Simulation summary

| compound | symmetry | case | theory | remark | substitution energy [eV] |
|---|---|---|---|---|---|
| In3GaSb4 | C2 | Se substituting for Sb (site 1 of 2), 1 in 12 | PBEsol | - | -0.52 |
| hexagonal Hf6RuGa2 | P-62m, no. 189 | Cd_Ga, 1 of 6 replaced | SCAN+rVV10 | doubtful: it includes the strain energy of another functional's geometry | 1.51 |
| TiAl3-type Pd3In | - | Si_Pd (site 2 of 2), 1 of 24 replaced | LDA | doubtful: it includes the strain energy of another functional's geometry | 0.25 |
| hexagonal Ti3Ni2Au3 | P-62m, no. 189 | Pt_Au, 1 of 9 replaced | PBEsol | - | -0.81 |
| monoclinic Ta7Mo | P2/m, no. 10 | Ti_Ta (site 2 of 4), 1 of 28 replaced | HSE06 | - | 0.16 |
| tetragonal WMn2Si | P4/mmm, no. 123 | Ga_Si, 1 of 8 replaced | HSE06 | - | 1.50 |
| tetragonal K3CrO8 | I-42m, no. 121 | Cs_K (12-fold site), 1 of 6 replaced | r2SCAN | - | 0.32 |
| K3H2F | I4/mmm | O substituting for F, 1 in 9 | PBEsol | - | 4.14 |
| trigonal W3MoS4Se2Te2 | P3m1, no. 156 | P_S (site 4 of 4), 1 of 16 replaced | r2SCAN+D3(BJ) | - | 1.46 |
| tetragonal Co2ZrSi2 | I4/mmm, no. 139 | Mo_Co, 1 of 10 replaced | r2SCAN+rVV10 | - | 2.10 |
| Rh2O3(II)-type Fe2O3 | Pbcn | Zn substituting for Fe, 1 in 16 | HSE06 | doubtful: it includes the strain energy of another functional's geometry | 2.05 |
| CuAu-ordered CuInS2 | P-4m2 | Ge substituting for Cu, 1 in 8 | r2SCAN+SOC | doubtful: it includes the strain energy of another functional's geometry | 2.69 |
| SrPb2Ti3O9 | Pm | Zr substituting for Ti (site 2 of 3), 1 in 6 | r2SCAN | - | -0.71 |
| monoclinic HgSbTeI | Cm, no. 8 | In_Hg, 1 of 6 replaced | revTPSS | doubtful: it includes the strain energy of another functional's geometry | 0.49 |
| Ti2VCN2 | I4mm | O substituting for C, 1 in 5 | r2SCAN+rVV10 | - | -4.16 |
| hexagonal NbMo3S2Se6 | P-6m2, no. 187 | Te_Se (site 3 of 3), 1 of 18 replaced | r2SCAN+D3(BJ) | - | 0.77 |
| triclinic RhSi3As2 | P1, no. 1 | Ni_Rh (site 1 of 2), 1 of 6 replaced | PET-OMat-S (machine-learned potential) | - | 1.05 |
| rock-salt TaC | Fm-3m | Zr substituting for Ta, 1 in 27 | HSE06 | doubtful: the cell isn't fully relaxed | -0.74 |
| hexagonal Mg4IrRhGe2 | P-6m2, no. 187 | Si_Ge (next to 3 Ir), 1 of 8 replaced | PBEsol | - | -0.44 |
| cubic HfCu4Al | F-43m, no. 216 | Au_Cu, 1 of 16 replaced | PBEsol | - | -0.02 |
| ZrTi2Pt9 | P4/mmm | Ta substituting for Ti, 1 in 4 | PBEsol | - | 1.09 |
| CoSn2 | I4/mcm | Cu substituting for Co, 1 in 8 | OFR2 | doubtful: it includes the strain energy of another functional's geometry | 0.41 |
| scheelite-type ScVO4 | I41/a | Pd substituting for V, 1 in 4 | r2SCAN+rVV10 | - | 9.76 |
| rhombohedral graphite (carbon) | R-3m, no. 166 | Li_C, 1 of 50 replaced | HSE06 | doubtful: it includes the strain energy of another functional's geometry | 6.90 |